DFT results

- Si(110) surface with its remaining dangling bonds terminated by H, reaction AsH3(g) → AsH2* + H* (dissociative adsorption; AsH2 goes to the Si atom and H to the Ge atom) at two bonded surface atoms (bare Si and bare Ge), periodic surface cell, 1.25 nm²: r²SCAN+rVV10 zero-point correction to the activation barrier (from the adsorbed state) -0.10 eV, zero-point correction to the transition-state energy (relative to the separated reactants) -0.02 eV, zero-point correction to the adsorption energy before reaction 0.08 eV, zero-point correction to the reaction energy (from the separated reactants to the product) 0.07 eV
- biaxially strained Cl-covered Si(001)-(2×1), ε = −3.0%, reaction SiH4(g) + Cl* → H* + SiH3Cl(g) (exchange with a surface group; the two bonds swap partners) at a surface Si atom, periodic surface cell, 2.22 nm²: r²SCAN+rVV10 zero-point correction to the activation barrier (from the adsorbed state) 0.02 eV, zero-point correction to the transition-state energy (relative to the separated reactants) 0.04 eV, zero-point correction to the adsorption energy before reaction 0.02 eV, zero-point correction to the reaction energy (from the separated reactants to the separated products) 0.03 eV
- otherwise clean germanium (001)-(2×1) surface, reaction C(CH3)3* → H* + CH2C(CH3)2(g) (β-hydride elimination; the group's β H atom goes to a surface Ge atom that is two bonds from its site) at the two atoms of one dimer (Ge-C(CH3)3 and Ge-H), periodic surface cell, 2.56 nm²: r²SCAN+rVV10 zero-point correction to the activation barrier -0.18 eV, zero-point correction to the reaction energy (to the separated products) -0.11 eV
- α-cristobalite SiO2(101) with 4.9 single Si-OH groups per nm², reaction O-Hf(NEtMe)3* + tBuOH → O-Hf(NEtMe)2(OtBu)* + HNEtMe (co-reactant's ligand exchange; following O-H* + Hf(NEtMe)4 → O-Hf(NEtMe)3* + HNEtMe; the grafted Hf is bonded to one O and one OH of the surface), periodic surface cell, 1.63 nm²: r²SCAN+rVV10 zero-point correction to the activation barrier (from the adsorbed state) -0.07 eV, zero-point correction to the transition-state energy (relative to the separated reactants) -0.05 eV, zero-point correction to the adsorption energy before reaction 0.03 eV, zero-point correction to the reaction energy (from the separated reactants to the separated products) 0.00 eV
- β-Si3N4(0001) terminated with 6.0 NH2/nm² and 6.0 NH/nm², etch step (*N)2(*NH)Si(NH2) + HF(g) + HF(g) → (*N)2(*NH)SiF + HF(g) + NH3(g) (HF replacing NH2, with a second HF as the proton's relay), 1.50 nm^2 surface supercell: r²SCAN+rVV10 (remark: the saddle covers only a later part of the step) zero-point correction to the activation barrier (from an intermediate) 0.03 eV, zero-point correction to the transition-state energy (relative to the separated reactants) 0.23 eV
- GaN(10-10) surface passivated with one fluorine atom on every top-layer gallium and one hydrogen atom on every top-layer nitrogen, etch step *NH + HCl(g) → Cl (on 1 Ga) + *NH-H (HCl splitting its H-Cl bond), supercell cross-section 0.99 nm²: r²SCAN+rVV10 zero-point correction to the activation barrier (from the adsorbed state) -0.06 eV, zero-point correction to the transition-state energy (relative to the separated reactants) -0.02 eV, zero-point correction to the adsorption energy before reaction 0.04 eV, zero-point correction to the reaction energy (from the separated reactants to the product) 0.16 eV
- hydroxylated monoclinic HfO2(-111), with 2.3 terminal OH and 2.3 bridging OH per nm², reaction O-H* + SiMe3Cl → O-SiMe3* + HCl (first ligand exchange), 1.31 nm² cell: r²SCAN+rVV10 (remark: the saddle may be that of another motion) zero-point correction to the activation barrier (from an intermediate) -0.08 eV, zero-point correction to the transition-state energy (relative to the separated reactants) 0.00 eV
- bilayer-stepped 4H-SiC(0001), otherwise H-saturated, reaction C3H8(g) → CH(CH3)2* + H* (dissociative adsorption; CH(CH3)2 goes to the Si atom and H to the C atom) at an atom of a step's edge and a top atom bonded to it (bare C and bare Si), periodic surface cell, 2.62 nm²: r²SCAN+rVV10 zero-point correction to the activation barrier (from the adsorbed state) -0.11 eV, zero-point correction to the transition-state energy (relative to the separated reactants) -0.14 eV, zero-point correction to the adsorption energy before reaction -0.02 eV, zero-point correction to the reaction energy (from the separated reactants to the product) 0.00 eV
- Mo(110) with a 0.5 ML p(2×1) O overlayer in threefold hollow sites, reaction N2H4 → NHNH2* + H* (dissociative adsorption), periodic surface cell, 1.12 nm²: r²SCAN+rVV10 zero-point correction to the activation barrier (from the adsorbed state) -0.16 eV, zero-point correction to the transition-state energy (relative to the separated reactants) -0.06 eV, zero-point correction to the adsorption energy before reaction 0.10 eV, zero-point correction to the reaction energy (from the separated reactants to the product) 0.06 eV
- clean GaP(110), reaction Te (adatom) + P (top layer) → Te (top layer) + P (adatom) (an adatom's exchange into the top layer), 1.25 nm² cell: r²SCAN+rVV10 zero-point correction to the activation barrier -0.03 eV, zero-point correction to the reaction energy -0.01 eV
- AlN(0001) with 75% of the top-layer Al atoms terminated by NH2 and 25% by NH3, etch step *Al + *NH2 + HF(g) + NH3(g) → *Al-F + NH3(g) + NH3(g) (HF turning NH2 into NH3, with NH3 as the proton's relay), supercell cross-section 1.00 nm²: r²SCAN+rVV10 (remark: the polar slab has an unscreened field) zero-point correction to the activation barrier (from the adsorbed state) 0.11 eV, zero-point correction to the transition-state energy (relative to the separated reactants) 0.28 eV, zero-point correction to the co-adsorption energy of both molecules before reaction 0.17 eV, zero-point correction to the reaction energy (from the separated reactants to the separated products) 0.01 eV
- bixbyite In2O3(111) ALD starting surface with 3.4 bridging hydroxyls (OH) per nm², reaction O-GaMe2* + H2O → O-GaMe(OH)* + CH4 (co-reactant's ligand exchange; following O-H* + GaMe3 → O-GaMe2* + CH4; the grafted Ga is bonded to one O and one OH of the surface), periodic surface cell, 1.78 nm²: r²SCAN+rVV10 zero-point correction to the activation barrier (from the adsorbed state) -0.05 eV, zero-point correction to the transition-state energy (relative to the separated reactants) 0.07 eV, zero-point correction to the adsorption energy before reaction 0.13 eV, zero-point correction to the reaction energy (from the separated reactants to the separated products) -0.01 eV
- fluorine-passivated α-Al2O3(0001) with 15.3 fluorine atoms per nm², ligand transfer F* + Zn(CH3)2 → CH3* + ZnF(CH3), which hands CH3 to a top Al atom (originally bonded to 3 O and 3 F), 1.37 nm^2 surface supercell: r²SCAN+rVV10 zero-point correction to the activation barrier (from the adsorbed state) -0.01 eV, zero-point correction to the transition-state energy (relative to the separated reactants) 0.02 eV, zero-point correction to the adsorption energy before reaction 0.03 eV
- H-terminated Si(001)-(2×1) apart from the reaction site, with one subsurface Ga atom directly below the reaction site, reaction Si2H6(g) → SiH3* + SiH3* (dissociative adsorption) at the two atoms of one dimer (bare Si and bare Si), periodic surface cell, 2.36 nm²: r²SCAN+rVV10 zero-point correction to the activation barrier (from the adsorbed state) -0.06 eV, zero-point correction to the transition-state energy (relative to the separated reactants) -0.04 eV, zero-point correction to the adsorption energy before reaction 0.02 eV, zero-point correction to the reaction energy (from the separated reactants to the product) 0.03 eV
- bare Al(111), reaction MoF6 → MoF5* + F* (dissociative adsorption), 1.10 nm² cell: r²SCAN+rVV10 zero-point correction to the activation barrier (from the adsorbed state) -0.03 eV, zero-point correction to the transition-state energy (relative to the separated reactants) -0.05 eV, zero-point correction to the adsorption energy before reaction -0.03 eV, zero-point correction to the reaction energy (from the separated reactants to the product) -0.05 eV
- Rh(111) with its terrace covered by 9.1 F per nm², etch step *RhF3 + *F → RhF4(g) (the Rh is an adatom, and takes F from the terrace), 0.99 nm^2 surface supercell: r²SCAN+rVV10 (remark: r2SCAN+rVV10's magnetism here may be an artefact) zero-point correction to the activation barrier -0.01 eV
- fivefold-coordinated site on the α-AlF3 (01-12) surface, ligand transfer F* + GeCl4 → Cl* + GeFCl3, which hands Cl to a top Al atom (originally bonded to 5 F), 1.92 nm^2 surface supercell: r²SCAN+rVV10 zero-point correction to the activation barrier (from the adsorbed state) 0.00 eV, zero-point correction to the transition-state energy (relative to the separated reactants) 0.02 eV, zero-point correction to the adsorption energy before reaction 0.02 eV